## CsRbAgBi (space group Ama2)
r2SCAN meta-GGA results
polycrystalline shear modulus in the Voigt-Reuss-Hill approximation: 5.17 GPa
E<sub>Hill</sub>: 13.85 GPa
structural energy difference relative to the P21/m form: 8.34 meV atom⁻¹
ν (Hill average): 0.339
isotropic aggregate V<sub>P</sub>: 2.013 km s⁻¹

## Pb<sub>5</sub>SnSe<sub>3</sub>S<sub>3</sub> (space group P4/mmm)
DFT (PBEsol) results
polycrystalline shear modulus in the Voigt-Reuss-Hill approximation: 30.37 GPa
E<sub>Hill</sub>: 77.33 GPa
elastic stiffness coefficient c<sub>11</sub>: 95.78 GPa
elastic stiffness coefficient c<sub>12</sub>: 61.20 GPa
elastic stiffness coefficient c<sub>13</sub>: 13.58 GPa
elastic stiffness coefficient c<sub>33</sub>: 142.7 GPa

## Ba<sub>4</sub>As<sub>2</sub>O (space group I4mm)
DFT (PBEsol) results
polycrystalline shear modulus in the Voigt-Reuss-Hill approximation: 17.56 GPa
E<sub>Hill</sub>: 46.02 GPa
elastic stiffness coefficient c<sub>11</sub>: 70.02 GPa
elastic stiffness coefficient c<sub>12</sub>: 25.53 GPa
elastic stiffness coefficient c<sub>13</sub>: 26.03 GPa

## Ru<sub>3</sub>CoNi<sub>4</sub> (space group P4/mmm)
PET-OMat-S (machine-learned potential) results
polycrystalline shear modulus in the Voigt-Reuss-Hill approximation: 104.0 GPa
E<sub>Hill</sub>: 270.2 GPa
elastic stiffness coefficient c<sub>11</sub>: 350.9 GPa
elastic stiffness coefficient c<sub>12</sub>: 156.7 GPa
elastic stiffness coefficient c<sub>13</sub>: 178.5 GPa
elastic stiffness coefficient c<sub>33</sub>: 288.4 GPa

## Co<sub>4</sub>CuIn<sub>3</sub> (space group P3m1)
MACE-MPA-0 (machine-learned potential) results
polycrystalline shear modulus in the Voigt-Reuss-Hill approximation: 26.53 GPa
E<sub>Hill</sub>: 72.75 GPa
elastic stiffness coefficient c<sub>11</sub>: 105.3 GPa
elastic stiffness coefficient c<sub>12</sub>: 80.32 GPa
elastic stiffness coefficient c<sub>13</sub>: 82.65 GPa
elastic stiffness coefficient c<sub>33</sub>: 168.5 GPa

## Lu5IrIn4 (space group P4/mmm)
PET-OMat-S (machine-learned potential) results
polycrystalline shear modulus in the Voigt-Reuss-Hill approximation: 30.42 GPa
E<sub>Hill</sub>: 79.22 GPa
elastic stiffness coefficient c<sub>11</sub>: 90.71 GPa
elastic stiffness coefficient c<sub>12</sub>: 61.61 GPa
elastic stiffness coefficient c<sub>13</sub>: 52.31 GPa
elastic stiffness coefficient c<sub>33</sub>: 88.21 GPa

## K<sub>2</sub>BaPb<sub>2</sub>Te<sub>4</sub> (space group C2/m)
PET-OMat-S (machine-learned potential) results
polycrystalline shear modulus in the Voigt-Reuss-Hill approximation: 6.81 GPa
E<sub>Hill</sub>: 17.48 GPa
ν (Hill average): 0.283
isotropic aggregate V<sub>P</sub>: 2.111 km s⁻¹
polycrystalline transverse sound velocity: 1.161 km s⁻¹
Debye characteristic temperature from elastic data: 111.2 K

## Ga<sub>2</sub>NP (space group Pmn2<sub>1</sub>)
PET-OMAD-S (machine-learned potential) results
polycrystalline shear modulus in the Voigt-Reuss-Hill approximation: 57.70 GPa
E<sub>Hill</sub>: 148.0 GPa
ν (Hill average): 0.282
estimated Vickers hardness (empirical correlation): 8.712 GPa
isotropic aggregate V<sub>P</sub>: 6.154 km s⁻¹
polycrystalline transverse sound velocity: 3.388 km s⁻¹

## Rb<sub>2</sub>CdPbTe<sub>4</sub> (space group I-42m)
BLYP+D3 results
polycrystalline shear modulus in the Voigt-Reuss-Hill approximation: 10.75 GPa
E<sub>Hill</sub>: 27.46 GPa
elastic stiffness coefficient c<sub>11</sub>: 32.74 GPa
elastic stiffness coefficient c<sub>12</sub>: 15.05 GPa
elastic stiffness coefficient c<sub>13</sub>: 11.05 GPa
elastic stiffness coefficient c<sub>33</sub>: 45.49 GPa

## ZnCd<sub>4</sub>Se<sub>5</sub> (space group I-4)
PET-OMAD-S (machine-learned potential) results
polycrystalline shear modulus in the Voigt-Reuss-Hill approximation: 17.36 GPa
E<sub>Hill</sub>: 47.02 GPa
elastic stiffness coefficient c<sub>11</sub>: 72.17 GPa
elastic stiffness coefficient c<sub>12</sub>: 41.59 GPa
elastic stiffness coefficient c<sub>13</sub>: 46.89 GPa
elastic stiffness coefficient c<sub>33</sub>: 67.36 GPa

## CoPdNi<sub>4</sub> (space group Pm)
EAM (force field) results
polycrystalline shear modulus in the Voigt-Reuss-Hill approximation: 65.28 GPa
E<sub>Hill</sub>: 173.4 GPa
ν (Hill average): 0.328
isotropic aggregate V<sub>P</sub>: 5.196 km s⁻¹
polycrystalline transverse sound velocity: 2.627 km s⁻¹
Debye characteristic temperature from elastic data: 386.2 K

## B6P2AsSb3 (space group P3m1)
SevenNet-l3i5 (machine-learned potential) results
polycrystalline shear modulus in the Voigt-Reuss-Hill approximation: 65.94 GPa
E<sub>Hill</sub>: 167.4 GPa
elastic stiffness coefficient c<sub>11</sub>: 204.0 GPa
elastic stiffness coefficient c<sub>12</sub>: 78.56 GPa
elastic stiffness coefficient c<sub>13</sub>: 68.13 GPa
elastic stiffness coefficient c<sub>33</sub>: 254.3 GPa

## RbZnInCl<sub>6</sub> (space group P312), same cell size and shape as CsZnInCl<sub>6</sub>
optPBE-vdW results
polycrystalline shear modulus in the Voigt-Reuss-Hill approximation: 6.18 GPa
E<sub>Hill</sub>: 16.12 GPa
elastic stiffness coefficient c<sub>11</sub>: 32.64 GPa
elastic stiffness coefficient c<sub>12</sub>: 14.92 GPa
elastic stiffness coefficient c<sub>13</sub>: 7.22 GPa

## Pt<sub>2</sub>Ni<sub>3</sub>IrAl<sub>6</sub> (space group Amm2)
PET-OMat-S (machine-learned potential) results
polycrystalline shear modulus in the Voigt-Reuss-Hill approximation: 47.76 GPa
E<sub>Hill</sub>: 131.4 GPa
ν (Hill average): 0.376
isotropic aggregate V<sub>P</sub>: 4.993 km s⁻¹
polycrystalline transverse sound velocity: 2.228 km s⁻¹
Debye characteristic temperature from elastic data: 316.4 K

## Y3AuZn2Al3 (space group P-62m)
SevenNet-l3i5 (machine-learned potential) results
polycrystalline shear modulus in the Voigt-Reuss-Hill approximation: 21.41 GPa
E<sub>Hill</sub>: 58.43 GPa
elastic stiffness coefficient c<sub>11</sub>: 92.70 GPa
elastic stiffness coefficient c<sub>12</sub>: 54.06 GPa
elastic stiffness coefficient c<sub>13</sub>: 64.52 GPa
elastic stiffness coefficient c<sub>33</sub>: 98.44 GPa

## YCr<sub>2</sub>AlO<sub>6</sub> (space group R3)
DFT (PBEsol) results
polycrystalline shear modulus in the Voigt-Reuss-Hill approximation: 91.06 GPa
E<sub>Hill</sub>: 237.5 GPa
elastic stiffness coefficient c<sub>11</sub>: 342.4 GPa
elastic stiffness coefficient c<sub>12</sub>: 172.0 GPa
elastic stiffness coefficient c<sub>13</sub>: 138.1 GPa
elastic stiffness coefficient c<sub>33</sub>: 264.5 GPa